crystal  space group  functional  net magnetization [μ_B/atom]
trigonal BiIn$_{2}$Te$_{3}$  P$\bar{3}$m1  r2SCAN+rVV10  0.00